Simulation summary

1. Sr3Ti2ZrO9 (space group P-3m1), +2.4% biaxial strain in the (0001) plane, other dimensions held: HLE16 computed band gap Eg 1.98 eV
2. AlB2-type TaB2 (space group P6/mmm): HISS+SOC computed band gap Eg 0.00 eV; vs expt.: band gap = 0 eV (metallic, no gap)